Simulation summary

Within PBEsol ΔSCF on HSE06 geometries, an O atom (bonded to 3 Si at 1.73 to 1.84 Å; 4.6 Å from the defect's centre; 0.7 Å into the amorphous Si4O5N2 from the interface) at an O vacancy (charge +1; spin moment 1 μB; 4.7 Å into the amorphous Si4O5N2 from the interface) in a stack of Si4O5N2 on Si(001) (remark: atoms' shifts narrowly missed their lab check; one small model of the interface; the mean of any spin-split line; atoms move off their sites; a bond of the stack has broken) is found to have an oxygen 1s binding energy minus its average over the interior of the amorphous Si₄O₅N₂ lacking the defect of 1.44 eV.